When RhPtSb2 (P-3m1, #164) is calculated with DFT-r2SCAN, the heat of formation is -0.48 eV atom⁻¹.
We ran DFT-r2SCAN on Ba6Ca2Bi3AsSe2 (C2, #5) and found that its heat of formation is -1.50 eV atom⁻¹.
When Li47TcO23N (Pm, #6) is calculated with PBE0, the heat of formation is -1.68 eV atom⁻¹.
When ordered CuNbSe1.5S0.5 (P2_1/c, #14) (no spin) is calculated with r²SCAN+rVV10, the heat of formation is -0.79 eV atom⁻¹.